DFT results

Task: estimate the r²SCAN result for Sc2Zn5In in Cmcm.
Answer: L* (CIELAB colour) 76, CIELAB red-green coordinate a* 6, b* coordinate in CIELAB colour space 8 and C*ab 10

Task: estimate the r2SCAN+rVV10 result for K3Sc3NpS8 in R-3m.
Answer: Np-projected spin moment magnitude from a calculation with spin-orbit coupling 2.75 Bohr magnetons

Task: estimate the r2SCAN+rVV10 result for Y8BiSb5 in I-4.
Answer: local magnetic moment on Bi -0.03 Bohr magnetons

Q: What does r2SCAN+U give for ZnMnF4 in C2/c?
A: The distance to the convex hull is 50 meV atom⁻¹ and the density is 4.68 g/cm3.

Task: estimate the r²SCAN result for La3Ni2Al3 in Cmcm.
Answer: product of resistivity and electron mean free path along the least favourable axis 27.5 ×10⁻¹⁶ Ω m²

Q: What does r²SCAN give for Zr4Sb3 in I-43d?
A: The elastic tensor component C11 is 224 GPa, the elastic tensor component C12 is 54.4 GPa and the elastic tensor component C44 is 46.9 GPa.

Task: estimate the r²SCAN result for NbO2F in Ima2.
Answer: electric field gradient Vzz at Nb -14.6 ×10²¹ V/m², quadrupole asymmetry parameter for niobium 0.18, absolute value of the nuclear quadrupole coupling constant of niobium 113 MHz, highest Nb NQR frequency 18.8 MHz, electric field gradient Vzz at F 9.77 ×10²¹ V/m² and quadrupole asymmetry parameter for fluorine 0.27

Q: What does r2SCAN+U give for Mn2FeTaO6 in R3?
A: The atomic volume is 11.2 A^3/atom.

Q: What does r2SCAN+rVV10 give for AcS in Fm-3m?
A: The DOS at the Fermi level is 0.53 per eV per atom.

Q: What does r2SCAN shifted to the HSE06 gap give for LiSb(BO3)2 in P2_1/c?
A: The E_onset (direct absorption, α = 1/μm) is 5.74 eV, the calculated excess of the optical onset over the energy gap is 0.26 eV, the E_onset (direct absorption, α = 10/μm) is 6.24 eV, the optical absorption coefficient for vertical transitions at a wavelength of 589 nm is 0.00 per μm and the maximum theoretical PV efficiency for a 0.5-micrometer-thick absorber (direct absorption only) is 0.0 %.

Q: What does r²SCAN give for KBi(IO3)3(OH) in P-1?
A: The distance to the convex hull is 11 meV atom⁻¹, the cohesive energy is 3.12 eV per atom, the density is 5.27 g/cm3 and the SOC-corrected formation energy is -0.719 eV per atom.

Task: estimate the r2SCAN+rVV10 result for SrEuI2F2 in P4mm.
Answer: conduction-band density-of-states effective mass 0.40 m_0, electron effective density of states (Nc) at room temperature 6.3e+18 cm⁻³, separation between the lowest conduction band and the next one of the same spin 0.02 eV, energy distance to the bottom of the conduction band of opposite spin 0.27 eV, valence-band density-of-states effective mass 27 m_0 and VB effective density of states at room temperature 3.6e+21 cm⁻³

Q: What does r²SCAN give for ScMg8Pt6 in R-3?
A: The calculated band gap Eg is 0.00 eV.

Q: What does r2SCAN+rVV10 give for Cs2TiSeS2 in Cmcm?
A: The electric field gradient Vzz at Cs is -5.80 ×10²¹ V/m², the quadrupole asymmetry parameter for cesium is 0.96, the absolute value of the nuclear quadrupole coupling constant of cesium is 0.481 MHz, the highest Cs NQR frequency is 0.093 MHz, the electric field gradient Vzz at Ti is 2.46 ×10²¹ V/m² and the quadrupole asymmetry parameter for titanium is 0.52.

Task: estimate the r²SCAN result for BaAuAl3 in I4mm.
Answer: avg. Bader vol. (Ba) 25.7 Å^3, avg. Bader vol. (Au) 35.6 Å^3 and avg. Bader vol. (Al) 17.9 Å^3

Task: estimate the r²SCAN result for Y2Co2Cu in C2/c.
Answer: formation enthalpy -0.06 eV per atom

Q: What does r²SCAN give for Y2NiAg in P2_1/m?
A: The ε2 at 3 eV excluding the intraband (Drude) term is 9.1 and the ε2 at 5 eV excluding the intraband (Drude) term is 4.5.

Task: estimate the r2SCAN+rVV10 result for CsKMgBr4 in P2_1/m.
Answer: atomic volume 35.8 A^3/atom

Task: estimate the r2SCAN+U result for PbMgCoF6 in P-31c.
Answer: distance to the convex hull 25 meV atom⁻¹, density 5.23 g/cm3 and SOC-corrected formation energy -2.862 eV per atom

Task: estimate the r2SCAN+rVV10 result for NaGeVSe3 in P2_1/m.
Answer: minimum Ge–Se interatomic distance 2.47 Å, minimum V–Se interatomic distance 2.47 Å and minimum Na–Se interatomic distance 2.86 Å

Q: What does HSE give for Ba2Sc2Bi2S in I4/mmm?
A: The largest magnitude of the magnetisation integrated over one Sc-centred atomic sphere is 0.22 Bohr magnetons.

Q: What does r2SCAN+U give for NiPt2O6 in P-31m?
A: The intensity reflection coefficient at 450 nm is 27 %, the intensity reflection coefficient at 550 nm is 22 %, the intensity reflection coefficient at 633 nm is 19 % and the intensity reflection coefficient at 650 nm is 21 %.

Q: What does r²SCAN give for YPuS3 in Pnma?
A: The avg. Bader vol. (Y) is 14.4 Å^3, the avg. Bader vol. (Pu) is 19.6 Å^3 and the avg. Bader vol. (S) is 25.7 Å^3.

Task: estimate the r²SCAN result for BaNd2Mo4O16 in C2/c.
Answer: K/μ 1.82, longitudinal sound velocity 4.11 km s⁻¹, transverse wave speed cT 2.32 km s⁻¹, average acoustic velocity 2.58 km s⁻¹, Debye characteristic temperature 315 K and κL,min 0.82 W m-1 K-1

Q: What does r²SCAN give for Mg2ScO2(BO3) in Pbam?
A: The electric field gradient Vzz at Sc is 4.51 ×10²¹ V/m², the quadrupole asymmetry parameter for scandium is 0.58, the absolute value of the nuclear quadrupole coupling constant of scandium is 24.0 MHz, the highest Sc NQR frequency is 4.96 MHz, the electric field gradient Vzz at B is 2.75 ×10²¹ V/m² and the quadrupole asymmetry parameter for boron is 0.09.

Q: What does r2SCAN+rVV10 give for La4PtN2Te2 in C2/m?
A: The avg. Bader charge (La) is 1.76 e, the avg. Bader charge (Pt) is -1.25 e, the avg. Bader charge (N) is -1.66 e and the avg. Bader charge (Te) is -1.23 e.

Q: What does r²SCAN give for TaCrGaC in P6_3mc?
A: The intensity reflection coefficient at 450 nm is 47 %, the intensity reflection coefficient at 550 nm is 52 %, the intensity reflection coefficient at 633 nm is 49 % and the intensity reflection coefficient at 650 nm is 50 %.

Task: estimate the r²SCAN result for EuZn2Sn2 in P2_1/m.
Answer: formation enthalpy -0.40 eV per atom

Q: What does r²SCAN give for ZrRh4Al5 in P4/mmm?
A: The formation enthalpy is -1.03 eV per atom.

Task: estimate the r²SCAN result for Zr2Nb2Rh in I4/mmm.
Answer: shear modulus G 48.6 GPa, Young's modulus of elasticity 132 GPa, transverse contraction ratio 0.36, density 8.38 g/cm3, B 153 GPa and universal anisotropic index 0.10

Q: What does r²SCAN give for K4SrSi3O9 in Ama2?
A: The CBM effective mass is 0.49 m_0.

Task: estimate the r²SCAN result for Sr3Ag2Ga4 in C2/m.
Answer: formation enthalpy -0.45 eV per atom